hybrid DFT (HSE06) run on trigonal CaMg2N2 (calcium magnesium nitride) [P-3m1] finished: magnetic moment = 0.00 μB/atom
r2SCAN+D4 run on orthorhombic NNd3Se3 [Pnma] finished: ρ = 6.39 g/cc, energy relative to competing phases = -8 meV atom⁻¹
DFT (r2SCAN) run on orthorhombic B3Ir4Zn [Pmmm] finished: heat of formation = -0.30 eV atom⁻¹
r2SCAN+U run on monoclinic Cr2FeLi3O6 [C2/m] finished: average volume per atom = 8.9 Å³/atom